Simulation summary

SnSSe (space group C2/c), freestanding sheet, 3L by HISS → ionization energy 7.2 eV
ordered In0.5Al0.5N (space group Pna21), (010) face, 10.0 Å thick film by DFT (PBEsol) → ionization energy 5.6 eV
WMoS2Te2, As-for-S substitution (AsS) (next to 1 Mo and 2 W) in a sheet, 1 of 12 replaced by DFT (r2SCAN) (remark: doubtful) → ionization energy 4.4 eV
Si2Se (space group Cmcm), freestanding sheet, 2L by HSEsol → ionization energy 5.1 eV